Simulation summary

amorphous Ni$_{0.68}$Ti$_{0.12}$Ta$_{0.11}$N$_{0.09}$ / DFT-r2SCAN (remark: a learned potential made the glass) / resistivity ρ at 300 K (Kubo-Greenwood): 165 μΩ·cm
amorphous Ge$_{0.61}$Ti$_{0.39}$O$_{x}$ / r²SCAN+rVV10 (remark: a learned potential made the glass; this method failed its lab check; its conductivities tend to be low) / thermal conductivity at 600 K from Allen-Feldman theory: 0.861 W/mK